First-principles data

Calculations on Pb2Sn2SSe3 (R-3m) with rSCAN yield a calculated E_gap (HOMO-LUMO) of 0.088 eV.
Calculations on P substituting for S (site 4 of 6) in CdS (Cm) (1 in 24) with hybrid DFT (HSE06) yield a calculated E_gap (HOMO-LUMO) of 0.000 eV.
Calculations on a Zn-for-In substitution (next to 3 P and 1 Sb) in In2GaP2Sb (#8) (1 in 12) with N12 yield a calculated E_gap (HOMO-LUMO) of 0.000 eV.
Calculations on neutral antisite Mo on the In sublattice in In2SnMoO8 (#65) (24-atom cell) with DSH yield a calculated E_gap (HOMO-LUMO) of 2.198 eV, a total magnetization of the cell of 1 μB and a largest local spin magnetic moment μ_spin of 0.927 μB.
Calculations on a Cu-for-Mn substitution in a sheet of Ca2MnI6 (1 in 4) with DFT (r2SCAN) (remark: doubtful: differences from other cells or methods may come from unequal k-meshes, smearings or other settings) yield a calculated E_gap (HOMO-LUMO) of 0.000 eV.
Calculations on a neutral W vacancy (site 1 of 3) in W3MoS3Te5 (#1) (24-atom cell) with r2SCAN+rVV10 yield a calculated E_gap (HOMO-LUMO) of 0.000 eV.
Calculations on As substituting for O in rutile SnO2 (P42/mnm) (1 in 16) with PBEsol+SOC yield a calculated E_gap (HOMO-LUMO) of 0.000 eV.
With CAM-B3LYP, we obtain for a Se-for-Br substitution (2-fold site) in RbLaTl2Br6 (#146) (8.33% Se) a calculated E_gap (HOMO-LUMO) of 4.304 eV, a total magnetization of the cell of 1 μB and a largest local spin magnetic moment μ_spin of 0.763 μB.
With hybrid DFT (HSE06), we obtain for Rb2CuAuCl6 (#139) (remark: doubtful) a calculated E_gap (HOMO-LUMO) of 0.798 eV.
With DFT (PBEsol), we obtain for a Te-for-S substitution in LaAsS (#62) (1 in 8) a calculated E_gap (HOMO-LUMO) of 0.000 eV.
With MS1, we obtain for an In-for-Hg substitution (next to 4 Se) in CdHg4SSe4 (#22) (1 in 12) a calculated E_gap (HOMO-LUMO) of 0.000 eV.
Calculations on Y3Sc4N7 (#107) with vdW-DF3-opt1 yield a calculated E_gap (HOMO-LUMO) of 0.000 eV.